Calculated properties

## Nb-Co-Sn compound NbCoSn in I-4m2, iron dopant on a cobalt site, -1.5% (001) epitaxial strain, dopant fraction 1/8
PBEsol results
unit-cell edge length a: 4.103 Å
lattice parameter c: 5.964 Å
average distance from the dopant site to its 8 nearest neighbors: 2.530 Å
change in average atomic volume: 0.242 %

## Hf-Pt-Ni-Sn compound Hf2PtNiSn2 in R3m, (11-20) surface, t_film = 8.7 Å
PBEsol results
mean nearest-neighbour (NN) spacing: 2.577 Å
film thickness t from the outermost nuclear positions: 7.093 Å
shortest interatomic distance: 2.466 Å

## ScYSiO5 in C2, chlorine dopant on an oxygen site (site 3 of 10), sublattice concentration 1/20
r2SCAN results
substitution energy: 5.92 eV

## LuN in Fm-3m, (001) surface, 14.1 Å film
PBEsol results
VBM depth below vacuum: 3.38 eV

## α-MoB(110), t_film = 4.4 Å
PET-MAD-S 1.6 (machine-learned potential) results
E_surf: 2.79 J m⁻²

## WO2F2 in Cmcm, freestanding sheet, 1L
rev-vdW-DF2 results
cleavage energy Ecl: 0.27 J m⁻²

## rutile VO2(100) in P42/mnm, t_film = 6.8 Å
PBE results
E_surf: 0.67 J m⁻²

## Cd2SeS in P-4m2
PBE results
hole effective mass mh* harmonically averaged over directions: 0.221 m0
GH: 16.36 GPa
Hill-averaged Young's modulus: 44.23 GPa
Poisson's ratio (Voigt–Reuss–Hill average): 0.352
polycrystalline P-wave velocity: 3.767 km s⁻¹
S-wave velocity of the polycrystalline material: 1.802 km s⁻¹

## titanium zirconium nitride Ti3Zr2N5 in C2/m
PET-OMat-S (machine-learned potential) results
GH: 133.5 GPa
Hill-averaged Young's modulus: 339.7 GPa
frequency of the highest optical mode at Γ in the computed cell: 589.4 cm^-1
Poisson's ratio (Voigt–Reuss–Hill average): 0.273
polycrystalline P-wave velocity: 8.347 km s⁻¹
S-wave velocity of the polycrystalline material: 4.667 km s⁻¹

## cobalt platinum silicide CoPtSi2, slab model of the (010) surface, about 12 Å thick, orientation given in the ordered crystal's axes, with nickel in place of the outermost platinum
r2SCAN results
DOS near EF (about ±0.2 eV): 0.284 states/eV per atom

## titanium oxide TiO2 in P6422
r2SCAN results
unit-cell edge length a: 5.710 Å
lattice parameter c: 6.274 Å

## W-Mo compound WMo2 in Fmmm, (001) surface, t_film = 13.3 Å
PBEsol results
E_surf: 3.15 J m⁻²

## Mg4Se3Te in Cm, (010) surface, 10.7 Å film
PBEsol results
conduction band minimum below the vacuum level: 3.52 eV

## PdPtSe3Te in P21
rev-vdW-DF2 results
V/N: 22.8 A^3/atom

## indium gallium aluminum nitride InGa3Al2N6 in P3m1
LDA results
elastic constant C13: 101.0 GPa
elastic constant C33: 377.6 GPa
elastic constant C44: 83.48 GPa
Poisson's ratio (Voigt–Reuss–Hill average): 0.274
empirical-model Hv: 15.06 GPa

## Mg-Al-Zn compound Mg5Al2Zn in Amm2
PBE results
average bond length from Zn to its 12 closest atoms: 3.035 Å